PBEsol+DMFT run on Pd9CoMn2 in #139, I4/mmm site ordering, fraction of unlike pairs = 56% finished: calculated bandgap energy = 0.00 eV
HSE run on ordered Ba0.5Sr0.5BiO3 in #8 finished: calculated bandgap energy = 0.84 eV
HISS+SOC run on PtLa4SeS2 in #74, Imma site ordering, fraction of unlike pairs = 46% finished: DOS within ~0.4 eV of E_F = 0.496 states/eV per atom
GGA-PBEsol run on K2NbCl2Br4 in C2/m, at 0.5 GPa finished: average volume per atom = 28.2 Å3/atom